r2SCAN-D4//ωB97X-D3(BJ) run on the gas-phase dissociative electron attachment e⁻ + nPrOH → nPr⁻ + OH, parent molecule: 1-propanol (remark: not checked against measurements) finished: thermochemical threshold energy at 0 K = 3.90 eV
PBE0-D3(BJ)//ωB97X-D3(BJ) run on gas-phase dissociative ionization e⁻ + InH2Et → InHEt + H⁺ + 2 e⁻ (remark: not checked against measurements) finished: thermochemical threshold energy at 0 K = 16.51 eV
r2SCAN-D4//ωB97X-D3(BJ) run on gas-phase dissociative electron attachment e⁻ + MoMeCl5 → MoMeCl4⁻ + Cl (remark: not checked against measurements) finished: thermochemical threshold energy at 0 K = -1.90 eV
B2GP-PLYP-D3(BJ)//ωB97X-D3(BJ) run on gas-phase dissociative electron attachment e⁻ + Si(O)Me → SiO + CH3⁻ (remark: not checked against measurements) finished: thermochemical threshold energy at 0 K = 0.96 eV
PBE0-D3(BJ)//ωB97X-D3(BJ) run on Cl⁻ + Pt(CO)2⁺ ion-pair channel of gas-phase PtCl(CO)2 under electron impact (remark: not checked against measurements) finished: thermochemical threshold energy at 0 K = 7.65 eV
B2GP-PLYP-D3(BJ)//ωB97X-D3(BJ) run on gas-phase dissociative ionization e⁻ + MgCl(NEt2) → Mg(NEt2)⁺ (rearranged) + Cl + 2 e⁻ (remark: not checked against measurements) finished: thermochemical threshold energy at 0 K = 11.44 eV
PBE0-D3(BJ)//ωB97X-D3(BJ) run on dissociative electron ionisation of an isolated SiCl3(NH3) molecule into SiCl2(NH3)⁺, atomic chlorine and 2 outgoing electrons (remark: not checked against measurements) finished: thermochemical threshold energy at 0 K = 10.05 eV
PBE0-D3(BJ)//ωB97X-D3(BJ) run on gas-phase dissociative ionization e⁻ + SnMe3Ph → SnMe2Ph + CH3⁺ + 2 e⁻ (remark: not checked against measurements) finished: thermochemical threshold energy at 0 K = 12.85 eV
CCSD(T)//ωB97X-D3(BJ) run on gas-phase ion-pair formation e⁻ + AsH2(iPr) → AsH2⁻ + iPr⁺ + e⁻ (remark: not checked against measurements) finished: thermochemical threshold energy at 0 K = 8.65 eV
r2SCAN-D4//ωB97X-D3(BJ) run on gas-phase ion-pair formation e⁻ + InMe2(OSiH3) → InMe2⁺ + SiH3O⁻ + e⁻ (remark: not checked against measurements) finished: thermochemical threshold energy at 0 K = 6.90 eV
B2GP-PLYP-D3(BJ)//ωB97X-D3(BJ) run on electron-attachment-induced cleavage of vapor-phase VH2 into neutral VH and the atomic hydrogen anion (remark: not checked against measurements) finished: thermochemical threshold energy at 0 K = 1.92 eV
PBE0-D3(BJ)//ωB97X-D3(BJ) run on ionizing collision of an electron with a free CoOF2 molecule producing CoOF + F⁺ + 2e (remark: not checked against measurements) finished: thermochemical threshold energy at 0 K = 20.02 eV
PBE0-D3(BJ)//ωB97X-D3(BJ) run on electron-attachment-induced cleavage of vapor-phase SeO2(OH)2 into neutral SeO(OH)2 and the atomic oxygen anion (remark: not checked against measurements) finished: thermochemical threshold energy at 0 K = 1.08 eV
B2GP-PLYP-D3(BJ)//ωB97X-D3(BJ) run on gas-phase dissociative ionization e⁻ + Si(nPr)Cl2 → Si(nPr)Cl + Cl⁺ + 2 e⁻ (remark: not checked against measurements) finished: thermochemical threshold energy at 0 K = 16.30 eV
r2SCAN-D4//ωB97X-D3(BJ) run on gas-phase electron-impact dissociative ionization Hf(OH) + e⁻ → OH⁺ + Hf + 2e⁻ (remark: not checked against measurements; an atom's spin-orbit lowering may be too small) finished: thermochemical threshold energy at 0 K = 18.62 eV
B2GP-PLYP-D3(BJ)//ωB97X-D3(BJ) run on the gas-phase dissociative ionization e⁻ + WOF4(NHMe2) → WF4(NHMe2)⁺ + O + 2 e⁻ (remark: not checked against measurements) finished: thermochemical threshold energy at 0 K = 14.60 eV